DFT results

formula, symmetry, case, lab value, theory, remark, result
W₅Mo (010), Cmmm, 6.7 Å thin film, -, optB88-vdW, -, electron work function 5.08 eV
BST50 (BaSrTi₂O₆), Cm, -, "Ba0.5Sr0.5TiO3 (alloy, Pm-3m): optical gap 3.05 eV (film, spin-coated at 5500 rpm on Si, annealed at 850 C, Tauc plot from reflectance)", HSE06, -, calculated widest gap in the density of states around EF 3.605 eV; calculated electronic gap between occupied and empty levels 3.605 eV
Fe2P-type dinickel phosphide, -, -, -, r2SCAN, -, "near-Fermi-level density of states (DOS, window half-width ≈ 0.4 eV) 0.493 states/eV per atom"
Mn₃Ir (0001), P6₃/mmc, 6.0 Å thin film, -, PBE, doubtful, "near-Fermi-level density of states (DOS, window half-width ≈ 0.2 eV) 1.691 states/eV per atom"